Bi₃CmS₆ (P2₁/m, no. 11) | r2SCAN+rVV10 | ⟨q_Bader⟩(Bi) 1.37 e | Bader partial charge averaged over Cm sites 1.87 e | ⟨q_Bader⟩(S) -1.00 e
C₅H₉CdClN₂S₃ (P-1, no. 2) | r2SCAN+rVV10 shifted to the HSE06 gap | RI (long-wavelength limit) 1.80 | electronic dielectric constant 3.25 | real refractive index (589 nm) 1.84 | double refraction at long wavelengths 0.280 | Δn(589 nm) 0.315 | constringence 28
LiFeSe₂O₆ (I-42d, no. 122) | r2SCAN+U | formation energy -1.39 eV/atom
AlMgRbS₃ (Cmcm, no. 63) | DFT-r2SCAN | electron effective mass along a 0.22 m_0 | electron mass parallel to the c-axis 0.97 m_0 | me* along b 1.3 m_0
Sr2ZnAl2 (Immm) | DFT-r2SCAN | number of electrons in occupied 3d states per Zn atom 10 | Zn 3d-band center vs. EF (occupied states) -7.37 eV | number of electrons in occupied 3p states per Al atom 3.0 | Al 3p-band center vs. EF (occupied states) -2.11 eV
NbI₃BrCl (P-1, no. 2) | r2SCAN+rVV10 | mean atomic volume 34.8 Å³ per atom
TiMnBa₂S₆ (R-3m, no. 166) | DFT-r2SCAN | principal component of the electric field gradient at the titanium site -0.79 ×10²¹ V/m² | ηQ(Ti) 0.04 | magnitude of the Ti quadrupole coupling constant 4.74 MHz | highest NQR transition frequency for Ti 1.02 MHz
Ga₆InZn (P4/mmm, no. 123) | DFT-r2SCAN | Ga–Ga nearest-neighbor distance 2.85 Å | shortest Zn–Ga distance 2.85 Å | shortest In–Ga distance 3.00 Å